DFT results

1. trigonal Mg₂Na₁₄Te₉ in P3̄, Sb_Te, 6g site at (0.05, 0.69, 0.66): r2SCAN+rVV10 with HSE06 band edges unpaired electrons (charge +3) 0.00, unpaired electrons (charge +1) 0.00, unpaired electrons (charge 0) 1, unpaired electrons (charge -1) 0.00
2. orthorhombic AsO₅Sb in P2₁2₁2₁, Si_As: r2SCAN with HSE06 band edges (remark: further charges may be stable) unpaired electrons (charge 0) 1, unpaired electrons (charge -1) 0.00